First-principles data

Compound; System; Functional; Remark; Result
amorphous InGaZnO4; "In atom (bonded to 6 O; 3.43 Å from the defect) at interstitial H (charge -1; as H on metal; nearest metals Zn at 1.7 Å, Ga at 1.9 Å, In at 3.0 Å, In at 3.3 Å and Zn at 3.4 Å)"; r2SCAN; "not checked against measurements; a learned potential made the glass; usually not the lowest form at this charge; without the cell's charged background, about 0.2 eV higher per unit of positive charge; with the core hole its sign may differ"; "initial-state In 1s core-level binding energy shift relative to the In average in the defect-free film -0.50 eV; In 1s binding energy shift without final-state effects, relative to the same atom in the absence of the defect -0.02 eV"
the 180° domain wall on (010) in polar orthorhombic (Pca21) HfO2; with the tetragonal pattern reversed and the polar layers shifted by half a cell, strained across the polar axis by 0% along a and -1.5% along b; PBEsol; not checked against measurements; polarization discontinuity across the wall, O retained in its cation tetrahedron 113.5 μC/cm²
amorphous SiO2 with 4.1 OH per nm²; "reaction O-[C4H12NSi]* + MoCl5 → O-MoCl4* + [C4H12NSi]Cl at a full inhibitor layer of bis(dimethylamino)dimethylsilane (bound by SiMe2(NMe2)2 + H* → SiC4H12N* + C2H7N; 2.1 per nm²), less one molecule per cell,, 1.45 nm² cell, gas at 10 Pa"; transition-state theory on optB88-vdW//r²SCAN+rVV10; "not checked against measurements; one patch of a glass that a learned potential made; the reference layer relaxed to a lower form; the slab has a lower form; with estimated vibrations"; "log10(r_net / s⁻¹) per site at 250 °C, competing reactions neglected -13.1; log10(r_net / s⁻¹) per site at 400 °C, competing reactions neglected -10.3; log10(r_net / s⁻¹) per site at 550 °C, competing reactions neglected -8.5"
CH2OH* → CH2* + OH* on Mo(110); -; optB88-vdW//rev-vdW-DF2; not checked against measurements; reaction energy at infinite separation of the adsorbed species -1.65 eV